Computed values

Calculations on TlY(SO4)2 (C2/m) with r²SCAN yield a dNN(S–O) of 1.45 Å, a dNN(Y–O) of 2.21 Å and a dNN(Tl–O) of 3.03 Å.
With r2SCAN+rVV10, we obtain for C18H16O5 (Cc) a calculated smallest valence-to-conduction band separation at the same k-point of 2.16 eV.